Simulation summary

Calculations on tetragonal CaMg$_2$Cu$_2$ (I4/mmm, #139) with r2SCAN meta-GGA yield a density of states within about 0.2 eV of the Fermi level of 0.449 states/eV per atom. Calculations on the (001) surface of orthorhombic CrGe$_2$ (Pnma, #62) (slab thickness = 8.2 Å) with DFT (PBEsol) yield a density of states within about 0.2 eV of the Fermi level of 0.631 states/eV per atom, a spin polarisation near the Fermi level of 1.91 % and a largest spin moment on one atom of 2.744 μB. Calculations on the (100) surface of tetragonal Na$_3$CrO$_4$ (I$\bar{4}$2m, #121) (slab thickness = 7.5 Å) with DFT (PBEsol) yield a density of states within about 0.2 eV of the Fermi level of 0.513 states/eV per atom, a spin polarisation near the Fermi level of 90.62 % and a largest spin moment on one atom of 1.328 μB. Calculations on the (100) surface of rutile IrO$_2$ (slab thickness = 4.5 Å) with DFT-LDA yield a density of states within about 0.2 eV of the Fermi level of 0.922 states/eV per atom. With DFT-LDA, we obtain for the (110) surface of tetragonal WIr$_2$In (P4/mmm, #123) (slab thickness = 16.1 Å) a density of states within about 0.2 eV of the Fermi level of 0.510 states/eV per atom. With N12, we obtain for the (100) surface of monoclinic Pt$_2$Pd$_2$Ni$_5$ (C2/m, #12) (slab thickness = 15.6 Å) a density of states within about 0.2 eV of the Fermi level of 1.621 states/eV per atom, a spin polarisation near the Fermi level of -60.54 % and a largest spin moment on one atom of 0.704 μB. Calculations on the (11-20) surface of Mg4IrRhGe2 (P-6m2) (10.7 Å film) with mTASK yield a density of states within about 0.2 eV of the Fermi level of 0.362 states/eV per atom. Calculations on the (10$\bar{1}$1) surface of rhombohedral Fe$_4$Ni (R$\bar{3}$m, #166) (slab thickness = 8.4 Å) with DFT (PBEsol) yield a density of states within about 0.2 eV of the Fermi level of 1.113 states/eV per atom, a spin polarisation near the Fermi level of -44.89 % and a largest spin moment on one atom of 2.789 μB. With r2SCAN meta-GGA, we obtain for the (110) surface of cubic TaCo$_2$In (Fm$\bar{3}$m, #225) (slab thickness = 4.3 Å) a density of states within about 0.2 eV of the Fermi level of 0.769 states/eV per atom, a spin polarisation near the Fermi level of -19.40 % and a largest spin moment on one atom of 1.250 μB. Calculations on the (001) surface of cubic Ti$_3$Cu$_2$O (P4$_1$32, #213) (slab thickness = 6.6 Å) with vdW-DF-cx yield a density of states within about 0.2 eV of the Fermi level of 1.030 states/eV per atom. Calculations on the (11$\bar{2}$0) surface of rhombohedral YPt$_2$Al (R$\bar{3}$m, #166) (slab thickness = 8.7 Å) with DFT (PBEsol) yield a density of states within about 0.2 eV of the Fermi level of 0.565 states/eV per atom. Calculations on a slab model of the (100) surface of MgPt$_2$In (~8 Å slab cut parallel to {110} of the tetragonal parent structure, with Sn occupying the outermost In sites) with MS-PBEl (remark: doubtful) yield a density of states within about 0.2 eV of the Fermi level of 0.348 states/eV per atom. Calculations on the (0001) surface of hexagonal Mn$_3$Ni (P6$_3$/mmc, #194) (slab thickness = 5.9 Å) with r2SCAN meta-GGA yield a density of states within about 0.2 eV of the Fermi level of 0.728 states/eV per atom, a spin polarisation near the Fermi level of -47.19 % and a largest spin moment on one atom of 3.752 μB. With HSE06 hybrid DFT, we obtain for the (100) surface of Mg3Hf2TaN6 (C2/m) (19.9 Å film) a density of states within about 0.2 eV of the Fermi level of 0.129 states/eV per atom. Calculations on the (110) surface of VWPd4 (P4/mmm) (7.7 Å film) with r²SCAN+SOC yield a density of states within about 0.2 eV of the Fermi level of 0.921 states/eV per atom. With HSE06 hybrid DFT, we obtain for the (0001) surface of Fe3Pt (R-3m) (4.3 Å film) a density of states within about 0.2 eV of the Fermi level of 0.285 states/eV per atom, a spin polarisation near the Fermi level of -24.60 % and a largest spin moment on one atom of 3.241 μB. With EV93, we obtain for the (001) surface of orthorhombic TbZn$_3$ (Pnma, #62) (slab thickness = 4.9 Å) a density of states within about 0.2 eV of the Fermi level of 1.523 states/eV per atom, a spin polarisation near the Fermi level of -41.20 % and a largest spin moment on one atom of 5.636 μB. Calculations on the (101) surface of tetragonal Ru$_4$RhAl$_5$ (P4/m, #83) (slab thickness = 10.8 Å) with HSE06 hybrid DFT yield a density of states within about 0.2 eV of the Fermi level of 0.359 states/eV per atom. With DFT-LDA, we obtain for a nanosheet of monoclinic MgZnBi (C2/m, #12) (number of layers: 2) a density of states within about 0.2 eV of the Fermi level of 0.268 states/eV per atom. With DFT (PBEsol), we obtain for the (10$\bar{1}$0) surface of hexagonal Ca$_2$Cu$_3$Ga (P6$_3$/mmc, #194) (slab thickness = 4.6 Å) a density of states within about 0.2 eV of the Fermi level of 0.638 states/eV per atom. With LDA+U, we obtain for a nanosheet of tetragonal NpOI (P4/nmm, #129) (number of layers: 2) (remark: doubtful) a density of states within about 0.2 eV of the Fermi level of 0.949 states/eV per atom and a spin polarisation near the Fermi level of 100 %. With HSE06 hybrid DFT, we obtain for a slab model of the (001) surface of CaNiIn$_2$ (~8 Å thick) a density of states within about 0.2 eV of the Fermi level of 0.559 states/eV per atom. With r2SCAN meta-GGA, we obtain for the (100) surface of tetragonal Ta$_3$Al$_2$ (P4/mbm, #127) (slab thickness = 13.8 Å) a density of states within about 0.2 eV of the Fermi level of 0.554 states/eV per atom. Calculations on the (001) surface of cubic Sb$_5$Se$_8$ (F$\bar{4}$3m, #216) (slab thickness = 17.5 Å) with HSEsol (remark: doubtful: the cells may differ in a second way, such as a distortion that only some of them made, so their differences needn't come from the stated change) yield a density of states within about 0.2 eV of the Fermi level of 0.191 states/eV per atom.